Simulation summary

At the r²SCAN level, the 9 O atoms (those within 4 Å of the defect) at an O vacancy holding one H (charge +1; as H on metal; the missing O was bonded to 1 In, 1 Ga and 1 Zn; nearest metals In at 2.0 Å, Zn at 2.0 Å, Ga at 3.4 Å, In at 3.6 Å and Zn at 4.1 Å) in low-density amorphous structure of InGaZnO₄ at 4.75 grams per cubic centimetre (remark: not checked against measurements; a learned potential made the glass; without the cell's charged background, about 0.2 eV higher per unit of positive charge) shows a mean initial-state O 1s core-level shift (CLS) in binding energy vs. the same atoms without the defect of 0.08 eV.
According to r²SCAN, the 12 non-hydroxyl O atoms (those within 4 Å of the defect) at interstitial H (charge +1; as a hydroxyl; nearest metals In at 2.5 Å, In at 2.6 Å, Zn at 2.7 Å, In at 2.8 Å and Zn at 2.8 Å) in amorphous multicomponent oxide with In, Ga and Zn cations in a mole ratio of 1:1:2 (remark: not checked against measurements; a learned potential made the glass; without the cell's charged background, about 0.2 eV higher per unit of positive charge) has a mean initial-state O 1s core-level shift (CLS) in binding energy vs. the same atoms without the defect of 0.08 eV.